DFT results

C<sub>10</sub>H<sub>14</sub>CoN<sub>2</sub>O<sub>10</sub>P<sub>2</sub> (space group P2<sub>1</sub>/c) by r²SCAN+rVV10 -> electrons per atom (filled shells, C 2p) 2.6, band centre from the valence band top (filled shells, C 2p) -5.89 eV, electrons per atom (filled shells, P 3p) 1.2, band centre from the valence band top (filled shells, P 3p) -7.09 eV, electrons per atom (filled shells, O 2p) 4.9, band centre from the valence band top (filled shells, O 2p) -4.82 eV
YMnO4 (space group I41/amd) by r²SCAN+U -> electrons per atom (filled shells, Y 4d) 1.1, band centre from the valence band top (filled shells, Y 4d) -3.61 eV, electrons per atom (filled shells, Mn 3d) 4.8, band centre from the valence band top (filled shells, Mn 3d) -4.42 eV, electrons per atom (filled shells, O 2p) 4.8, band centre from the valence band top (filled shells, O 2p) -3.05 eV
Ac3BiSn4O14 (space group R-3m) by DFT-r2SCAN -> electrons per atom (filled shells, Bi 6s) 1.8, band centre from the valence band top (filled shells, Bi 6s) -7.62 eV, electrons per atom (filled shells, Bi 6p) 1.3, band centre from the valence band top (filled shells, Bi 6p) -3.08 eV, electrons per atom (filled shells, Ac 6d) 1.0, band centre from the valence band top (filled shells, Ac 6d) -2.27 eV
Ca<sub>8</sub>AuZn<sub>2</sub> (space group C2/m) by DFT-r2SCAN -> electrons per atom (filled shells, Au 5d) 9.8, band centre from the Fermi level (filled shells, Au 5d) -4.62 eV, electrons per atom (filled shells, Zn 3d) 10, band centre from the Fermi level (filled shells, Zn 3d) -7.02 eV
C<sub>22</sub>H<sub>18</sub>F<sub>4</sub>I<sub>2</sub>N<sub>2</sub>S<sub>2</sub> (space group P-1) by r²SCAN+rVV10 -> electrons per atom (filled shells, S 3p) 4.3, band centre from the valence band top (filled shells, S 3p) -1.46 eV, electrons per atom (filled shells, I 5p) 4.8, band centre from the valence band top (filled shells, I 5p) -1.88 eV, electrons per atom (filled shells, F 2p) 5.2, band centre from the valence band top (filled shells, F 2p) -6.46 eV
YSc<sub>2</sub>P<sub>3</sub> (space group P-3m1) by DFT-r2SCAN -> electrons per atom (filled shells, Y 4d) 2.0, electrons per atom (filled shells, Sc 3d) 1.7, electrons per atom (filled shells, P 3p) 4.1, band centre from the Fermi level (filled shells, P 3p) -2.43 eV
Ti<sub>5</sub>GaAl<sub>2</sub> (space group I4/mmm) by DFT-r2SCAN -> electrons per atom (filled shells, Ti 3d) 2.9, band centre from the Fermi level (filled shells, Ti 3d) -1.26 eV, electrons per atom (filled shells, Ga 4s) 1.2, band centre from the Fermi level (filled shells, Ga 4s) -6.98 eV, electrons per atom (filled shells, Ga 4p) 2.7, band centre from the Fermi level (filled shells, Ga 4p) -2.55 eV
Nb<sub>12</sub>PtSn<sub>3</sub> (space group Pmmm) by DFT-r2SCAN -> electrons per atom (filled shells, Nb 4d) 4.3, band centre from the Fermi level (filled shells, Nb 4d) -1.99 eV, electrons per atom (filled shells, Pt 5d) 8.7, band centre from the Fermi level (filled shells, Pt 5d) -4.34 eV, electrons per atom (filled shells, Sn 5s) 1.2, band centre from the Fermi level (filled shells, Sn 5s) -8.50 eV
La2Pt5Ge (space group Cm) by DFT-r2SCAN -> electrons per atom (filled shells, Ge 4s) 1.4, band centre from the Fermi level (filled shells, Ge 4s) -9.81 eV, electrons per atom (filled shells, Ge 4p) 2.8, band centre from the Fermi level (filled shells, Ge 4p) -4.16 eV
Y6C2SeS3 (space group C2/m) by DFT-r2SCAN -> electrons per atom (filled shells, Y 4d) 2.0, electrons per atom (filled shells, C 2p) 3.4, band centre from the Fermi level (filled shells, C 2p) -2.13 eV, electrons per atom (filled shells, Se 4p) 4.6, band centre from the Fermi level (filled shells, Se 4p) -4.90 eV, electrons per atom (filled shells, S 3p) 4.7
YC (space group C2/m) by r²SCAN+rVV10 -> electrons per atom (filled shells, Y 4d) 1.9, band centre from the Fermi level (filled shells, Y 4d) -2.48 eV, electrons per atom (filled shells, C 2p) 3.2, band centre from the Fermi level (filled shells, C 2p) -5.03 eV
MoIr5 (space group P-62m) by DFT-r2SCAN -> electrons per atom (filled shells, Mo 4d) 5.2, band centre from the Fermi level (filled shells, Mo 4d) -3.53 eV, electrons per atom (filled shells, Ir 5d) 7.8, band centre from the Fermi level (filled shells, Ir 5d) -4.02 eV